Simulation summary

Task: estimate the transition-state theory on optB88-vdW//r2SCAN+rVV10 result for tricarbonyl(trimethylenemethane)ruthenium adsorbed on a full inhibitor layer of 3-hexyne (bound by hexyne + H* → C6H11*; 2.7 per nm²) on amorphous MoO3 with an OH density of 4.1 nm⁻², as a model of native Mo oxide (surface cell area 1.46 nm², p = 10 Pa) (remark: not checked against measurements; one patch of a glass that a learned potential made; with estimated vibrations).
Answer: log10 of the fractional coverage of physisorbed or chemisorbed intact molecules in equilibrium with the gas at 250 °C, not counting reactions -7.7

Q: What does r2SCAN with HSE06 band edges give for interstitial Pt in ZnInGaO4 in R3m (remark: a further charge may be stable; a lower state may be missing)?
A: The upper limit of the stable charge-state range is 4 e and the lowest thermodynamically stable charge state is 2 e.